[RPBE//r2SCAN+rVV10] hydroxylated bixbyite In2O3(111), with 3.4 bridging OH per nm², reaction O-H* + In(NMe2)3 → O-In(NMe2)2* + HNMe2 (first ligand exchange), 1.78 nm² cell (remark: not checked against measurements; the path is probably at a poor site): reaction energy after desorption of the gaseous product, relative to the separated reactants = -0.48 eV, energy of the adsorbed products relative to the separated reactants, before desorption = -0.77 eV, E_des (product) = 0.29 eV
[HSE06-D3(BJ)//r2SCAN+rVV10] amorphous Si3N4, surface groups: 4.3 NH2/nm² + 4.3 NH/nm², reaction N-[C3H7Cl2Si]* + Hf(NMe2)4 → N-Hf(NMe2)3* + [C3H7Cl2Si]NMe2 (Hf(NMe2)4 = tetrakis(dimethylamido)hafnium) at a full inhibitor layer of trichloro(propyl)silane (bound by Si(nPr)Cl3 + H* → SiC3H7Cl2* + HCl; 2.6 per nm²), less one molecule per cell,, A = 1.16 nm² per cell (remark: not checked against measurements; its edge-sharing tetrahedra may be unusually reactive; one patch of a glass that a learned potential made; the slab has a lower form): reaction energy with the products still adsorbed, referenced to the separated reactants = -0.50 eV